- Hf4ZnGaN2 (P-6m2, No. 187), Hg_Zn center, 1/4 substitution: r2SCAN density of states N(E) averaged over approximately E_F ± 0.4 eV 0.291 states/eV per atom
- ZrTi2Pd5 (Imm2, No. 44): r2SCAN density of states N(E) averaged over approximately E_F ± 0.4 eV 0.656 states/eV per atom
- α-Sr2VO4, Cu_V center, 1/5 substitution: HSE06 density of states N(E) averaged over approximately E_F ± 0.4 eV 0.000 states/eV per atom, net magnetic moment of the simulation cell (spin only) 3 μ_B, maximum local spin moment 0.806 μ_B
- Pd7Au3Zn2 (Fmmm, No. 69), Ag_Zn center, 1/6 substitution: r2SCAN density of states N(E) averaged over approximately E_F ± 0.4 eV 0.671 states/eV per atom
- anticotunnite magnesium silicide, Pb_Mg center (12-fold site), 1/16 substitution: r2SCAN density of states N(E) averaged over approximately E_F ± 0.4 eV 0.197 states/eV per atom
- HfPtNiZn (F-43m, No. 216), neutral V_Pt center, supercell size: 32 atoms: PBEsol density of states N(E) averaged over approximately E_F ± 0.4 eV 0.595 states/eV per atom
- YAu8Al4 (P-1, No. 2): HSE06 density of states N(E) averaged over approximately E_F ± 0.4 eV 0.287 states/eV per atom
- Ta3Sn (P4/mmm, No. 123), neutral Sn_Ta center (site 1 of 2), supercell size: 32 atoms: HSE06 density of states N(E) averaged over approximately E_F ± 0.4 eV 0.499 states/eV per atom
- hexagonal Ti3Sn: v2-sregTM density of states N(E) averaged over approximately E_F ± 0.4 eV 1.193 states/eV per atom
- In2TeSe (R-3m), neutral Te vacancy, 28-atom cell: LDA density of states N(E) averaged over approximately E_F ± 0.4 eV 0.372 states/eV per atom
- Zr13Re2Te12 (Cm, No. 8), large pair separation: HSE06 density of states N(E) averaged over approximately E_F ± 0.4 eV 0.433 states/eV per atom
- AuInSn (P6_3mc, No. 186), neutral V_Sn center, supercell size: 24 atoms: r2SCAN+SOC density of states N(E) averaged over approximately E_F ± 0.4 eV 0.405 states/eV per atom
- Fe3Co2PtNi6 (Pmm2, No. 25): BEEF-vdW density of states N(E) averaged over approximately E_F ± 0.4 eV 0.790 states/eV per atom, DOS spin polarization near E_F -55.83 %, maximum local spin moment 2.857 μ_B
- Hf3Cu (P4/mmm), Zn substituting for Cu, 1 in 8: HSE06 density of states N(E) averaged over approximately E_F ± 0.4 eV 0.693 states/eV per atom
- Hf4CuSi (P4/mcc, No. 124): PBEsol density of states N(E) averaged over approximately E_F ± 0.4 eV 0.943 states/eV per atom
- Ba3Sc2NbO9 (P-3m1, No. 164), neutral H_i center, supercell size: 30 atoms: HSE06 density of states N(E) averaged over approximately E_F ± 0.4 eV 0.338 states/eV per atom